Simulation summary

KRhSe2 (R-3m) by r²SCAN (remark: without LO-TO splitting) → highest-frequency Γ mode without LO–TO splitting 230 cm⁻¹
Cd2Pb2SeS3 (C2, #5) by HSE (remark: without LO-TO splitting) → highest-frequency Γ mode without LO–TO splitting 246 cm⁻¹
Rb2LaBiS4 (P2/m, #10) by r2SCAN+D4 (remark: without LO-TO splitting) → highest-frequency Γ mode without LO–TO splitting 260 cm⁻¹
Al4BSb5 (R3m, #160) by SevenNet-0 (machine-learned potential) (remark: without LO-TO splitting) → highest-frequency Γ mode without LO–TO splitting 469 cm⁻¹
Ru2Ga3 (I4/mmm), +1.5% uniaxial strain along [100], other dimensions held by MACE-MPA-0 (machine-learned potential) (remark: without LO-TO splitting) → highest-frequency Γ mode without LO–TO splitting 207 cm⁻¹
SrGe2Se3 (P-3m1, #164) by PET-OMat-S (machine-learned potential) (remark: without LO-TO splitting) → highest-frequency Γ mode without LO–TO splitting 180 cm⁻¹
KNaAg2Te2 (P-3m1, #164) by GGA-PBEsol (remark: without LO-TO splitting) → highest-frequency Γ mode without LO–TO splitting 168 cm⁻¹
Sr4CdCuP2As2 (Pm, #6) by GGA-PBEsol (remark: without LO-TO splitting) → highest-frequency Γ mode without LO–TO splitting 346 cm⁻¹
MgPb2S2Se (I4/mmm), at 4 GPa by r²SCAN (remark: without LO-TO splitting) → highest-frequency Γ mode without LO–TO splitting 306 cm⁻¹
V3C4 (Immm, #71) by GGA-PBEsol (remark: without LO-TO splitting) → highest-frequency Γ mode without LO–TO splitting 842 cm⁻¹
Ca5NbO6 (C2/m, #12), uniaxial strain ∥ [100]: -1.2% by GGA-PBEsol (remark: without LO-TO splitting) → highest-frequency Γ mode without LO–TO splitting 438 cm⁻¹
Sc3Ti3Ru2Al4 (I4/mmm), +6.75% shear strain between [100] and [001] by PET-MAD-S 1.6 (machine-learned potential) (remark: without LO-TO splitting) → highest-frequency Γ mode without LO–TO splitting 355 cm⁻¹